With GGA-PBEsol, we obtain for Hf10MoGe5 in C2/m, #12 (near configuration) (remark: doubtful) an interaction energy of the pair (negative for attraction) of -0.516 eV.
Calculations on Sr2TaNb4CO8 in C2 (far pair) with HISS (remark: doubtful: it includes the strain energy of another functional's geometry) yield an interaction energy of the pair (negative for attraction) of 0.609 eV.
Calculations on Ca7Mg2SN5 in P1, #1 (near configuration) with r²SCAN (remark: doubtful: the reference from which the result counts may be unsound) yield an interaction energy of the pair (negative for attraction) of 0.702 eV.
Calculations on Ag4Cu4PO5 in C2 (far pair) with HSE (remark: doubtful: it includes the strain energy of another functional's geometry) yield an interaction energy of the pair (negative for attraction) of -5.176 eV.